Computed values

Compound & Symmetry & Case & Theory & Remark & Result \\
\hline
MgPt2Al & I4/mmm & - & PET-OMat-S (machine-learned potential) & - & elastic constant C44 78.98 GPa; Poisson's ratio (Hill average) 0.335; longitudinal speed of sound in a polycrystal 4.394 km/s; transverse speed of sound in a polycrystal 2.187 km/s; elastic Debye temperature 295.4 K \\
Fr3LaF6 & I4/m & - & PET-MAD-S 1.6+D3(BJ) (machine-learned potential) & without LO-TO splitting & highest zone-center phonon frequency 418 cm-1 \\
Ag3Co4Si4 & I-43m & - & HSE06 & - & density of states within about 0.4 eV of the Fermi level 0.242 states/eV per atom \\
Na2GeSeTe & P21/m & - & SevenNet-0 (machine-learned potential) & without LO-TO splitting & highest zone-center phonon frequency 240 cm-1 \\
MgSbSe2I & C2/m & - & r2SCAN & - & mean distance from Se to its 4 nearest neighbours 2.804 Å \\
LiIO3 & P63 & +1.6% biaxial strain in the (0001) plane, other dimensions held & r²SCAN+SOC & - & computed smallest direct gap 4.389 eV \\
epsilon-Ti2N & P42/mnm & - & PBEsol & - & resistivity from phonons at 300 K (in the basal plane) 32.16 μΩ cm; resistivity from phonons at 300 K (along c) 12.30 μΩ cm; electron-phonon coupling constant λ 0.317; electrons' mean free path at 300 K 6.335 nm \\
InGa3P2As2 & Amm2 & - & LDA & - & volume 22.1 Å³/atom \\